r2SCAN+rVV10 run on PbSnS2 (Amm2) finished: heat of formation = -0.63 eV atom⁻¹
MACE-MPA-0+D3(BJ) (machine-learned potential) run on Li4H16Sb3PC4O12 (P1) finished: heat of formation = -1.08 eV atom⁻¹
LAK run on TaNb2WSe8 (P-6m2) (remark: doubtful: it includes the strain energy of another functional's geometry) finished: heat of formation = -0.77 eV atom⁻¹
MS-PBEl run on Ca2TaSnO6 (R3) (remark: doubtful: it includes the strain energy of another functional's geometry) finished: heat of formation = -2.47 eV atom⁻¹
PET-OMat-S (machine-learned potential) run on Mn2Fe2Al7 (C2/m) finished: heat of formation = -0.28 eV atom⁻¹
TM run on Zr4Cu4Si3Ge (Pm) (remark: doubtful: it includes the strain energy of another functional's geometry) finished: heat of formation = -0.76 eV atom⁻¹
GGA-PBEsol run on Al2Pt3Cu2 (R3m) finished: heat of formation = -0.37 eV atom⁻¹
GGA-PBEsol run on hexagonal calcium dihydride, starting from the P63/mmc structure finished: heat of formation = -0.58 eV atom⁻¹ [experiment: CaH2 (orthorhombic, Pnma): formation enthalpy = -0.643 eV/atom]
LAK run on TlKIn2O2 (Cm) (remark: doubtful: it includes the strain energy of another functional's geometry) finished: heat of formation = -1.15 eV atom⁻¹
HSE run on NbV4Ir (F-43m) (remark: doubtful: it includes the strain energy of another functional's geometry) finished: heat of formation = -0.18 eV atom⁻¹
r²SCAN run on Ti4PbC2Se (P-6m2) finished: heat of formation = -0.98 eV atom⁻¹
LDA run on ZrMo2Se8 (P-3m1) finished: heat of formation = -0.21 eV atom⁻¹
LAK run on Mg4PtCu3 (P4/mmm) (remark: doubtful: it includes the strain energy of another functional's geometry) finished: heat of formation = -0.30 eV atom⁻¹
r²SCAN run on Cd3N2 (cadmium nitride) (R-3c) finished: heat of formation = 0.43 eV atom⁻¹ [experiment: Cd3N2 (Ia-3): formation enthalpy = 39.8 kcal/mol (298 K)]
rev-vdW-DF2 run on Bi3SbS2Te4 (R3m) finished: heat of formation = -0.27 eV atom⁻¹
rVV10 run on W2NbSe4Te2 (P3m1) finished: heat of formation = -0.35 eV atom⁻¹
SevenNet-0 (machine-learned potential) run on La3LuSc2O9 (P3m1) finished: heat of formation = -3.40 eV atom⁻¹
SCAN run on CuCr2S4 (copper thiochromite) (P2/m) (remark: doubtful: it includes the strain energy of another functional's geometry) finished: heat of formation = -0.83 eV atom⁻¹
r²SCAN run on LiS8 (Cm) finished: heat of formation = -0.14 eV atom⁻¹
AM05 run on Sc2CS (P-4m2) (remark: doubtful: it includes the strain energy of another functional's geometry) finished: heat of formation = -0.93 eV atom⁻¹
MACE-MPA-0 (machine-learned potential) run on SrWNiAs2 (I-4m2) finished: heat of formation = -0.43 eV atom⁻¹
LAK run on Mn2NiIn3 (P4/mmm) (remark: doubtful: it includes the strain energy of another functional's geometry) finished: heat of formation = 0.11 eV atom⁻¹
LDA run on Ba2Pt3AgSn4 (P-4m2) finished: heat of formation = -0.72 eV atom⁻¹
LDA run on WMo3S4Te4 (P-6m2) (remark: doubtful: it includes the strain energy of another functional's geometry) finished: heat of formation = -0.61 eV atom⁻¹